Calculated properties

Crystal & Case & Method & Distance from the Ga atom to its nearest neighbour, O (charge +1) [Å] & Displacement of the Ga atom from the lattice site (charge +1) [Å] & Distance from the Ga atom to its nearest neighbour, O (charge 0) [Å] & Displacement of the Ga atom from the lattice site (charge 0) [Å] & Distance from the Ga atom to its nearest neighbour, O (charge -1) [Å] & Displacement of the Ga atom from the lattice site (charge -1) [Å] \\
\hline
cassiterite (SnO$_2$) & gallium replacing tin & DD-RSH-CAM & 1.86 & 0.34 & 1.91 & 0.20 & 2.02 & 0.00 \\